| Compound | Symmetry | Theory | Remark | E_mix (ref. TiFeH and ZrFeH, both Pmma) [meV/atom] |
|---|---|---|---|---|
| monoclinic ZrTiFe2H2 | C2/m | AM05 | doubtful: it includes the strain energy of another functional's geometry | 19.81 |